Simulation summary

formula & system & theory & remark & initial-state O 1s core-level binding energy shift relative to the O average in the defect-free film [eV] & initial-state ΔBE(O 1s) vs. the same atom without the defect [eV] \\
\hline
non-crystalline InGaZnO$_{4}$ formed by cooling at 3 kelvin per picosecond & O atom (bonded to 2 In, 1 Ga and 1 Zn; 2.96 Å from the defect) at an O vacancy (charge +2; the missing O was bonded to 1 In, 1 Ga and 2 Zn; nearest metals Zn at 2.1 Å, Zn at 2.2 Å, Ga at 2.2 Å, In at 2.3 Å and Ga at 2.9 Å) & r²SCAN & not checked against measurements; a learned potential made the glass; without the cell's charged background, about 0.2 eV higher per unit of positive charge; with the core hole its sign may differ & 0.22 & 0.08 \\